At the DFT (r2SCAN) level, trigonal NiCuAl3 (space group No. 156) shows a single-crystal elastic constant C33 of 303.4 GPa, a single-crystal elastic constant C44 of 92.17 GPa, a polarization-averaged intraband plasma energy of 5.633 eV, an ab-plane unscreened plasma frequency of 5.921 eV, a ħω_p,c of 5.008 eV and a direction-averaged resistivity scaling figure of merit (ρ_0λ) of 14.96 10⁻¹⁶ Ω m².